DFT results

| Crystal | System | Theory | Remark | Result |
|---|---|---|---|---|
| hydrogenated amorphous SiCN with 39 atomic percent hydrogen (simulated as Si$_{36}$N$_{22}$C$_{28}$H$_{54}$) | reaction Si-CH3 + H2S → Si-SH + CH4 of one molecule with one Si-CH3 bond, one typical site, d(Si–C) = 1.85 Å, ∠Si–C–X = 110°, 111° and 111° to this bond, attacked Si coordination 1 H + 2 N + 1 C, leaving C coordination 3 H + 1 Si | transition-state theory on r2SCAN+rVV10 | not checked against measurements; the glass is a bond-switching model; no tunnelling or back reaction | log₁₀ A (pre-exponential factor A in s⁻¹, with zero-point correction, 900 °C) 11.1 |
| Zr$_{2}$Al$_{2}$O$_{7}$ with an amorphous structure | reaction Al-O + NH3 → Al-NH2 + H-O of one molecule with one Al-O bond, at one 1.85 Å bond of the attacked AlO5 unit, selected for low transition-state energy, the leaving O bound to 1 Al and 3 Zr at 91°, 101° and 110° from the bond | transition-state theory on r2SCAN+rVV10 | not checked against measurements; a learned potential made the glass; other bonds change too; the attacked bond doesn't fully break; no tunnelling or back reaction | log₁₀ A (pre-exponential factor A in s⁻¹, with zero-point correction, 25 °C) 15.2; log₁₀ A (pre-exponential factor A in s⁻¹, with zero-point correction, 400 °C) 14.1; log₁₀ A (pre-exponential factor A in s⁻¹, with zero-point correction, 900 °C) 13.7 |
| porous OSG (SiCOH) with CH3/Si = 2/3 (Si$_{27}$C$_{18}$O$_{45}$H$_{54}$ cell) | reaction Si-O + H2O → Si-OH + H-O of one molecule with one Si-O bond, one typical bond, r = 1.63 Å, θ(Si–O–Si) = 133°, nearest neighbors of attacked Si: 3 O and 1 C, of leaving O: 2 Si | transition-state theory on r2SCAN+rVV10 | not checked against measurements; the glass is a bond-switching model; no tunnelling or back reaction | log₁₀ A (pre-exponential factor A in s⁻¹, with zero-point correction, 25 °C) 13.4; common logarithm of the rate constant in s⁻¹ at T = 400 °C, given a molecule neighboring the bond -0.8; log₁₀ k$_{eff}$ (effective rate per bond in s⁻¹, equilibrium with 1 bar gas, 400 °C) -5.4; log₁₀ A (pre-exponential factor A in s⁻¹, with zero-point correction, 400 °C) 12.3; common logarithm of the rate constant in s⁻¹ at T = 900 °C, given a molecule neighboring the bond 4.5; log₁₀ k$_{eff}$ (effective rate per bond in s⁻¹, equilibrium with 1 bar gas, 900 °C) -0.8 |
| Si$_{28}$B$_{6}$P$_{4}$O$_{75}$ model of BPSG with three B and two P for every 14 Si | reaction B-O + H2O → B-OH + H-O of one molecule with one B-O bond, attack on B in one BO3 unit, breaking a representative 1.37 Å bond to the O that bridges 1 B and 1 Si at 138° | transition-state theory on r2SCAN+rVV10 | not checked against measurements; the glass is a bond-switching model; no tunnelling or back reaction | log₁₀ A (pre-exponential factor A in s⁻¹, with zero-point correction, 25 °C) 13.8; common logarithm of the rate constant in s⁻¹ at T = 400 °C, given a molecule neighboring the bond 2.6; log₁₀ k$_{eff}$ (effective rate per bond in s⁻¹, equilibrium with 1 bar gas, 400 °C) -0.9; log₁₀ A (pre-exponential factor A in s⁻¹, with zero-point correction, 400 °C) 12.7; common logarithm of the rate constant in s⁻¹ at T = 900 °C, given a molecule neighboring the bond 6.5; log₁₀ k$_{eff}$ (effective rate per bond in s⁻¹, equilibrium with 1 bar gas, 900 °C) 1.6 |
| amorphous SiO$_{2}$ network averaging 1/6 OH group per Si atom (model stoichiometry Si$_{36}$O$_{75}$H$_{6}$) | reaction Si-O + H2 → Si-H + H-O of one molecule with one Si-O bond, single 1.63 Å bond picked for low TS energy, attacked Si 4-fold coordinated by O, leaving O 2-fold coordinated by Si, bond angle at that O 138° | transition-state theory on r2SCAN+rVV10 | not checked against measurements; the glass is a bond-switching model; no tunnelling or back reaction | log₁₀ A (pre-exponential factor A in s⁻¹, with zero-point correction, 25 °C) 10.1; common logarithm of the rate constant in s⁻¹ at T = 400 °C, given a molecule neighboring the bond -6.0; log₁₀ k$_{eff}$ (effective rate per bond in s⁻¹, equilibrium with 1 bar gas, 400 °C) -8.8; log₁₀ A (pre-exponential factor A in s⁻¹, with zero-point correction, 400 °C) 10.1; common logarithm of the rate constant in s⁻¹ at T = 900 °C, given a molecule neighboring the bond 0.7; log₁₀ k$_{eff}$ (effective rate per bond in s⁻¹, equilibrium with 1 bar gas, 900 °C) -2.1 |
| GeO$_{2}$ with an amorphous structure | reaction Ge-O + HF → Ge-F + H-O of one molecule with one Ge-O bond, for one 1.77 Å Ge–O bond selected for low product energy, attacked Ge coordinated by 4 O, leaving O by 2 Ge, Ge–O–Ge angle 114° | transition-state theory on r2SCAN+rVV10 | not checked against measurements; a learned potential made the glass; no tunnelling or back reaction | log₁₀ A (pre-exponential factor A in s⁻¹, with zero-point correction, 25 °C) 13.6; common logarithm of the rate constant in s⁻¹ at T = 400 °C, given a molecule neighboring the bond 9.8; log₁₀ k$_{eff}$ (effective rate per bond in s⁻¹, equilibrium with 1 bar gas, 400 °C) 5.1; log₁₀ A (pre-exponential factor A in s⁻¹, with zero-point correction, 400 °C) 13.4; common logarithm of the rate constant in s⁻¹ at T = 900 °C, given a molecule neighboring the bond 11.3; log₁₀ k$_{eff}$ (effective rate per bond in s⁻¹, equilibrium with 1 bar gas, 900 °C) 5.3 |
| SiBCN glass (H atomic fraction 8%, model stoichiometry Si$_{28}$B$_{24}$N$_{54}$C$_{8}$H$_{10}$) | reaction B-C + H2 → B-H + H-C of one molecule with one B-C bond, attack on B (linked to 2 N, 1 C) with C leaving (linked to 1 B, 3 Si, at 102°/110°/132° to the breaking bond), for one representative linkage of 1.61 Å | transition-state theory on r2SCAN+rVV10 | not checked against measurements; the glass is a bond-switching model; other bonds change too; no tunnelling or back reaction | log₁₀ A (pre-exponential factor A in s⁻¹, with zero-point correction, 25 °C) 8.9; log₁₀ A (pre-exponential factor A in s⁻¹, with zero-point correction, 400 °C) 9.2; log₁₀ A (pre-exponential factor A in s⁻¹, with zero-point correction, 900 °C) 9.2 |
| Si$_{44}$N$_{62}$H$_{26}$ supercell representing amorphous SiN:H with 20 at% H | reaction Si-N + HF → Si-F + H-N of one molecule with one Si-N bond, for one representative 1.8 Å Si–N bond, attacked Si coordinated by 4 N, leaving N by 3 Si, at 113° and 140° to the breaking bond | transition-state theory on r2SCAN+rVV10 | not checked against measurements; the glass is a bond-switching model; the attacked bond doesn't fully break; a higher saddle may lie on the way; no tunnelling or back reaction | log₁₀ A (pre-exponential factor A in s⁻¹, with zero-point correction, 25 °C) 12.6; common logarithm of the rate constant in s⁻¹ at T = 400 °C, given a molecule neighboring the bond 3.3; log₁₀ k$_{eff}$ (effective rate per bond in s⁻¹, equilibrium with 1 bar gas, 400 °C) -2.2; log₁₀ A (pre-exponential factor A in s⁻¹, with zero-point correction, 400 °C) 12.5; common logarithm of the rate constant in s⁻¹ at T = 900 °C, given a molecule neighboring the bond 7.2; log₁₀ k$_{eff}$ (effective rate per bond in s⁻¹, equilibrium with 1 bar gas, 900 °C) 1.0 |
| Si$_{2}$N$_{2}$O with an amorphous structure | reaction Si-N + H2 → Si-H + H-N of one molecule with one Si-N bond, for one typical Si–N bond of length 1.75 Å, Si bound to 1 O and 3 N, departing N bound to 3 Si, Si–N–Si angles of 119° and 132° to this bond | transition-state theory on r2SCAN+rVV10 | not checked against measurements; a learned potential made the glass; other bonds change too; the highest of 2 saddles; no tunnelling or back reaction | log₁₀ A (pre-exponential factor A in s⁻¹, with zero-point correction, 900 °C) 12.1 |
| hydrogenated amorphous silicon carbide (a-SiC:H, 42 at.% H, Si$_{40}$C$_{44}$H$_{60}$ cell) | reaction Si-Si + HF → Si-F + H-Si of one molecule with one Si-Si bond, at one 2.49 Å bond picked for a low product, with the attacked Si bonded to 1 H, 2 C and 1 Si, and the leaving Si to 3 C and 1 Si at angles of 98°, 107° and 135° to the bond | transition-state theory on r2SCAN+rVV10 | not checked against measurements; the glass is a bond-switching model; no tunnelling or back reaction | log₁₀ A (pre-exponential factor A in s⁻¹, with zero-point correction, 900 °C) 12.3 |
| amorphous SiOCN with 11% H (modelled as Si40O40N18C10H14) | reaction Si-N + HCl → Si-Cl + H-N of one molecule with one Si-N bond, at one 1.72 Å bond picked for a low transition state, with the attacked Si bonded to 1 O and 3 N, and the leaving N to 1 H and 2 Si at angles of 116° and 116° to the bond | transition-state theory on r2SCAN+rVV10 | not checked against measurements; the glass is a bond-switching model; the highest of 2 saddles; the attacked bond doesn't fully break; no tunnelling or back reaction | log₁₀ A (pre-exponential factor A in s⁻¹, with zero-point correction, 25 °C) 13.0; common logarithm of the rate constant in s⁻¹ at T = 400 °C, given a molecule neighboring the bond 12.5; log₁₀ k$_{eff}$ (effective rate per bond in s⁻¹, equilibrium with 1 bar gas, 400 °C) 9.8; log₁₀ A (pre-exponential factor A in s⁻¹, with zero-point correction, 400 °C) 13.0; common logarithm of the rate constant in s⁻¹ at T = 900 °C, given a molecule neighboring the bond 12.7; log₁₀ k$_{eff}$ (effective rate per bond in s⁻¹, equilibrium with 1 bar gas, 900 °C) 8.6 |
| organosilicate glass (SiCOH) with one methyl group to each Si (modelled as Si22C22O33H66) | reaction Si-CH3 + H2O → Si-OH + CH4 of one molecule with one Si-CH3 bond, at one 1.84 Å bond picked as typical, with the attacked Si bonded to 3 O and 1 C, and the leaving C to 3 H and 1 Si at angles of 109°, 111° and 113° to the bond | transition-state theory on r2SCAN+rVV10 | not checked against measurements; the glass is a bond-switching model; no tunnelling or back reaction | log₁₀ A (pre-exponential factor A in s⁻¹, with zero-point correction, 900 °C) 13.2 |
| hydrogenated amorphous SiCN with 21 atomic percent hydrogen (simulated as Si$_{46}$N$_{32}$C$_{26}$H$_{28}$) | reaction Si-C + NH3 → Si-NH2 + H-C of one molecule with one Si-C bond, one bond chosen as representative, 1.88 Å long, coordination 2 N + 2 C at the attacked Si and 1 H + 3 Si at the leaving C, angles to the bond at that C 109°, 114°, 116° | transition-state theory on r2SCAN+rVV10 | not checked against measurements; the glass is a bond-switching model; no tunnelling or back reaction | log₁₀ A (pre-exponential factor A in s⁻¹, with zero-point correction, 25 °C) 12.2; log₁₀ A (pre-exponential factor A in s⁻¹, with zero-point correction, 400 °C) 11.0; log₁₀ A (pre-exponential factor A in s⁻¹, with zero-point correction, 900 °C) 10.6 |
| CH$_{2}$-bridged OSG (SiCOH) with CH$_{2}$ at 25% of the bridging sites (modeled as Si$_{32}$C$_{16}$O$_{48}$H$_{32}$) | reaction Si-O + NH3 → Si-NH2 + H-O of one molecule with one Si-O bond, one typical bond, r = 1.64 Å, θ(Si–O–Si) = 131°, nearest neighbors of attacked Si: 2 O and 2 C, of leaving O: 2 Si | transition-state theory on r2SCAN+rVV10 | not checked against measurements; the glass is a bond-switching model; rough, as the saddle's unstable mode wasn't resolved; no tunnelling or back reaction | log₁₀ A (pre-exponential factor A in s⁻¹, with zero-point correction, 900 °C) 11.4 |
| Si$_{52}$N$_{56}$H$_{16}$ model of Si-rich a-SiN:H with 13% hydrogen content | reaction Si-Si + HF → Si-F + H-Si of one molecule with one Si-Si bond, for a typical Si–Si bond of 2.34 Å, with 3 N and 1 Si neighbors on the attacked atom and 3 N and 1 Si on the leaving atom, whose other bonds make angles of 94°, 101° and 129° with this bond | transition-state theory on r2SCAN+rVV10 | not checked against measurements; the glass is a bond-switching model; other bonds change too; the highest of 2 saddles; no tunnelling or back reaction | log₁₀ A (pre-exponential factor A in s⁻¹, with zero-point correction, 25 °C) 13.9; common logarithm of the rate constant in s⁻¹ at T = 400 °C, given a molecule neighboring the bond -1.9; log₁₀ k$_{eff}$ (effective rate per bond in s⁻¹, equilibrium with 1 bar gas, 400 °C) -6.7; log₁₀ A (pre-exponential factor A in s⁻¹, with zero-point correction, 400 °C) 13.3; common logarithm of the rate constant in s⁻¹ at T = 900 °C, given a molecule neighboring the bond 4.4; log₁₀ k$_{eff}$ (effective rate per bond in s⁻¹, equilibrium with 1 bar gas, 900 °C) -1.4 |
| Si$_{36}$F$_{8}$O$_{68}$ model of FSG (SiOF) containing 7 atom % F | reaction Si-F + HF → Si-F + HF of one molecule with one Si-F bond, attack at Si bearing 1 F and 3 O, leaving F attached to 1 Si, one 1.59 Å bond chosen as representative | transition-state theory on r2SCAN+rVV10 | not checked against measurements; the glass is a bond-switching model; no tunnelling or back reaction | log₁₀ A (pre-exponential factor A in s⁻¹, with zero-point correction, 900 °C) 11.6 |
| amorphous SiO2 of ordinary density, built by bond switching | reaction Si-O + NH3 → Si-NH2 + H-O of one molecule with one Si-O bond, at one 1.62 Å bond picked as typical, with the attacked Si bonded to 4 O, and the leaving O to 2 Si at an angle of 157° to the bond | transition-state theory on r2SCAN+rVV10 | not checked against measurements; the glass is a bond-switching model; no tunnelling or back reaction | log₁₀ A (pre-exponential factor A in s⁻¹, with zero-point correction, 25 °C) 13.2; common logarithm of the rate constant in s⁻¹ at T = 400 °C, given a molecule neighboring the bond -4.3; log₁₀ k$_{eff}$ (effective rate per bond in s⁻¹, equilibrium with 1 bar gas, 400 °C) -10.6; log₁₀ A (pre-exponential factor A in s⁻¹, with zero-point correction, 400 °C) 12.4; common logarithm of the rate constant in s⁻¹ at T = 900 °C, given a molecule neighboring the bond 2.6; log₁₀ k$_{eff}$ (effective rate per bond in s⁻¹, equilibrium with 1 bar gas, 900 °C) -4.1 |
| Si$_{3}$N$_{4}$ with an amorphous structure | reaction Si-N + H2 → Si-H + H-N of one molecule with one Si-N bond, single site chosen for a low-energy TS and product: bond length 1.66 Å, Si under attack bound to 4 N, departing N bound to 2 Si with a bond angle of 113° | transition-state theory on r2SCAN+rVV10 | not checked against measurements; a learned potential made the glass; the attacked bond doesn't fully break; no tunnelling or back reaction | log₁₀ A (pre-exponential factor A in s⁻¹, with zero-point correction, 25 °C) 14.4; common logarithm of the rate constant in s⁻¹ at T = 400 °C, given a molecule neighboring the bond 12.5; log₁₀ k$_{eff}$ (effective rate per bond in s⁻¹, equilibrium with 1 bar gas, 400 °C) -7.5; log₁₀ A (pre-exponential factor A in s⁻¹, with zero-point correction, 400 °C) 13.7; common logarithm of the rate constant in s⁻¹ at T = 900 °C, given a molecule neighboring the bond 12.8; log₁₀ k$_{eff}$ (effective rate per bond in s⁻¹, equilibrium with 1 bar gas, 900 °C) -1.5 |
| La$_{2}$Si$_{2}$O$_{7}$ with an amorphous structure | reaction La-O + H2O → La-OH + H-O of one molecule with one La-O bond, single representative site, r(La–O) = 2.43 Å, 8 O on the attacked La, 1 Si + 2 La on the leaving O, angles to the bond 108°/157° | transition-state theory on r2SCAN+rVV10 | not checked against measurements; a learned potential made the glass; other bonds change too; rough, as the saddle's unstable mode wasn't resolved; no tunnelling or back reaction | log₁₀ A (pre-exponential factor A in s⁻¹, with zero-point correction, 25 °C) 13.3; log₁₀ A (pre-exponential factor A in s⁻¹, with zero-point correction, 400 °C) 13.0; log₁₀ A (pre-exponential factor A in s⁻¹, with zero-point correction, 900 °C) 13.0 |
| methylated silica glass (SiCOH) with three Si atoms per methyl group (simulation cell Si$_{30}$C$_{10}$O$_{55}$H$_{30}$) | reaction Si-CH3 + HCl → Si-Cl + CH4 of one molecule with one Si-CH3 bond, one bond chosen as representative, 1.84 Å long, coordination 3 O + 1 C at the attacked Si and 3 H + 1 Si at the leaving C, angles to the bond at that C 107°, 113°, 114° | transition-state theory on r2SCAN+rVV10 | not checked against measurements; the glass is a bond-switching model; no tunnelling or back reaction | log₁₀ A (pre-exponential factor A in s⁻¹, with zero-point correction, 25 °C) 11.6; common logarithm of the rate constant in s⁻¹ at T = 400 °C, given a molecule neighboring the bond -3.9; log₁₀ k$_{eff}$ (effective rate per bond in s⁻¹, equilibrium with 1 bar gas, 400 °C) -7.4; log₁₀ A (pre-exponential factor A in s⁻¹, with zero-point correction, 400 °C) 11.7; common logarithm of the rate constant in s⁻¹ at T = 900 °C, given a molecule neighboring the bond 2.7; log₁₀ k$_{eff}$ (effective rate per bond in s⁻¹, equilibrium with 1 bar gas, 900 °C) -1.7 |
| HfSiO$_{4}$ with an amorphous structure | reaction Hf-O + H2 → Hf-H + H-O of one molecule with one Hf-O bond, for one representative 2.06 Å Hf–O bond, attacked Hf coordinated by 6 O, leaving O by 3 Hf, at 111° and 115° to the breaking bond | transition-state theory on r2SCAN+rVV10 | not checked against measurements; a learned potential made the glass; other bonds change too; the attacked bond doesn't fully break; no tunnelling or back reaction | log₁₀ A (pre-exponential factor A in s⁻¹, with zero-point correction, 25 °C) 12.3; log₁₀ A (pre-exponential factor A in s⁻¹, with zero-point correction, 400 °C) 12.3; log₁₀ A (pre-exponential factor A in s⁻¹, with zero-point correction, 900 °C) 12.2 |
| Al$_{2}$O$_{3}$ with an amorphous structure | reaction Al-O + H2 → Al-H + H-O of one molecule with one Al-O bond, attack on the Al of an AlO4 unit at one 1.72 Å bond chosen for a low saddle point, leaving O shared by 3 Al at 127° and 148° to that bond | transition-state theory on r2SCAN+rVV10 | not checked against measurements; a learned potential made the glass; other bonds change too; the attacked bond doesn't fully break; a higher saddle may lie on the way; no tunnelling or back reaction | log₁₀ A (pre-exponential factor A in s⁻¹, with zero-point correction, 25 °C) 12.8; log₁₀ A (pre-exponential factor A in s⁻¹, with zero-point correction, 400 °C) 12.4; log₁₀ A (pre-exponential factor A in s⁻¹, with zero-point correction, 900 °C) 12.2 |
| SiCO glass without hydrogen (carbon content 9 at.%, represented by Si$_{42}$C$_{10}$O$_{64}$) | reaction Si-C + HF → Si-F + H-C of one molecule with one Si-C bond, for cleavage of one typical Si–C bond of length 1.89 Å, Si center bound to 3 O and 1 C, departing C bound to 4 Si, angles at C of 107°, 114° and 117° to the bond | transition-state theory on r2SCAN+rVV10 | not checked against measurements; the glass is a bond-switching model; no tunnelling or back reaction | log₁₀ A (pre-exponential factor A in s⁻¹, with zero-point correction, 900 °C) 13.1 |
| Ta$_{2}$O$_{5}$ with an amorphous structure | reaction Ta-O + HF → Ta-F + H-O of one molecule with one Ta-O bond, for one representative 2.07 Å Ta–O bond, attacked Ta coordinated by 6 O, leaving O by 3 Ta, at 106° and 106° to the breaking bond | transition-state theory on r2SCAN+rVV10 | not checked against measurements; a learned potential made the glass; other bonds change too; the attacked bond doesn't fully break; a higher saddle may lie on the way; no tunnelling or back reaction | log₁₀ A (pre-exponential factor A in s⁻¹, with zero-point correction, 25 °C) 14.1; log₁₀ A (pre-exponential factor A in s⁻¹, with zero-point correction, 400 °C) 13.2; log₁₀ A (pre-exponential factor A in s⁻¹, with zero-point correction, 900 °C) 13.0 |